First-principles data

Q: What does DFT (r2SCAN) give for the (100) surface plane of cubic Laves phase PuNi2 (Fd-3m) (a half layer of Ni termination above Pu)?
A: The Ni surface-atom displacement along the outward normal, referenced to the slab center is -0.29 angstrom.

Q: What does DFT (r2SCAN) give for the (101) surface plane of Fe7Ir (P4/mmm) (a half layer of Fe termination above 2 Fe and FeIr)?
A: The mean tensile surface stress (τ_11 + τ_22)/2 is 0.9 N/m.

Task: estimate the r2SCAN+rVV10 result for CrTa2Te6 (P-1).
Answer: exfoliation energy 21.2 meV Å⁻², energy per atom required to isolate a layer from the bulk 85 meV per atom, exfoliation energy relative to a lower-energy bulk stacking 21.9 meV Å⁻², monolayer density of states at the Fermi level 0.15 per eV per atom and energy overlap between the valence and conduction bands of a single layer 0.16 eV

Q: What does r2SCAN with HSE06 band edges give for F on Se's site in CuBSe2 (Pna21) (site 4a at 0.11 0.14 0.61, in the growth that favours it most)?
A: The formation energy in the +1 charge state with the Fermi level at the valence band maximum is 1.22 eV, the formation energy in the 0 charge state with the Fermi level at the valence band maximum is 2.60 eV, the formation energy in the -1 charge state with the Fermi level at the valence band maximum is 3.49 eV, the formation energy in the -2 charge state with the Fermi level at the valence band maximum is 5.55 eV and the formation energy in the -3 charge state with the Fermi level at the valence band maximum is 8.26 eV.

Task: estimate the DFT (r2SCAN) result for the (11-20) surface plane of Sc3ZnAl3Ge2 (P-62m) (a half layer of Al termination above Al).
Answer: work function Φ 4.2 eV

Task: estimate the DD-RSH-CAM result for F vacancy in K3Zn2F7 (I4/mmm) (site 2b at 0 0 0.5).
Answer: transition level (1-/1+) above E_v 8.39 eV and transition level (1-/1+) below E_c 2.86 eV

Task: estimate the r2SCAN+rVV10 with HSE06 band edges result for hafnium-site cobalt in CsAgHfTe3 (P21/m) (under the most favorable growth conditions for the defect) (remark: further charges may be stable).
Answer: formation energy (E_F = E_g/2) 1.32 eV

Q: What does DFT (r2SCAN) give for the (001) surface of YbSb2S4 (Pnma) (ending in Sb over S and S)?
A: The mean tensile surface stress (τ_11 + τ_22)/2 is 0.4 N/m.

Q: What does DFT (r2SCAN) give for the (110) surface plane of lead tetroxide (Pbam) (O termination above 2 Pb, from the bulk band edges)?
A: The VBM depth below vacuum is 5.3 eV.

Task: estimate the r2SCAN+rVV10 result for the (110) surface plane of michenerite (BiPdTe) (Bi termination above BiPd2Te).
Answer: work function Φ 4.3 eV

Task: estimate the r2SCAN with HSE06 band edges result for nitrogen-site silicon in trimagnesium dinitride (Ia-3) (Wyckoff site 8a, x = 0, y = 0, z = 0) (remark: further charges may be stable).
Answer: transition level (1+/3+) above E_v 1.59 eV, transition level (1+/3+) below E_c 1.16 eV, donor level (0/1+) above E_v 1.61 eV, donor level (0/1+) below E_c 1.15 eV, acceptor level (1-/0) above E_v 2.18 eV and acceptor level (1-/0) below E_c 0.58 eV

Q: What does r2SCAN+rVV10 give for the (10-10) surface plane of RhTe6Br3 (R-3c) (Br termination above Te, Te, Te and RhBr)?
A: The surface energy γ is 0.2 J/m2.